Computed values

## YSc2GaAlN5 in #8
PET-MAD-S 1.6 (machine-learned potential) results
bulk elastic modulus: 185 GPa

## CuZnS2 in P-4m2
GGA-PBE results
bulk elastic modulus: 74 GPa